LiNbO3-type zinc metastannate by HSE06, with a core hole and no reference -> mean O 1s binding energy with a core hole in HSE06 526.72 eV
Cs2CeO3 (space group Cmc21) by HSE06, with a core hole and no reference -> mean O 1s binding energy with a core hole in HSE06 525.78 eV
BiInO2 (space group P21/m, no. 11), element: O by HSE06, with a core hole and no reference -> mean O 1s binding energy with a core hole in HSE06 528.95 eV
RbLiCeO3 (space group Cmcm, no. 63) by HSE06, with a core hole and no reference -> mean O 1s binding energy with a core hole in HSE06 525.85 eV